formula, case, theory, remark, result
Au at the Σ17 (410) symmetric tilt grain boundary ([001] tilt axis) in fcc Cu, 1 solute atom per 0.79 nm², DFT-r2SCAN, not checked against measurements, "surface binding energy of the solute relative to a substitutional site in bulk Cu, negative for binding, for the site inherited from the cleaved boundary -0.59 eV"
Nb at the Cu(111)/TaN(0001) coincidence interface with Ta-terminated WC-type TaN, "solute coverage 1 atom per 0.66 nm², 4:3 coincidence cell, 30° rotation, TaN strained -0.6% and -0.6%", DFT-r2SCAN, "not checked against measurements; an idealized interface, with no sites tried inside the TaN; the host has moments that may be an artifact; the conductor would break within itself first", "solute free-surface segregation energy, TaN fracture surface vs bulk Cu substitutional site (negative if favourable) -0.57 eV"